Simulation summary

Formula  Symmetry  Case  Functional  Remark  Fermi contact term for ⁶⁹Ga [MHz]  ⁶⁹Ga anisotropic hyperfine parameter b (A∥ = a + 2b) [MHz]
wurtzite GaN  P63mc  interstitial H next to interstitial N, charge +1, spin 1/2, about C1 symmetry, nucleus: Ga with 4 N at 1.89 to 1.97 Å, 2.74 Å from the atom with the most spin  r2SCAN on HSE06 geometries  the isotropic part lacks core polarization; in a test radical the isotropic part was over 25% off the all-electron value  86.5  16.0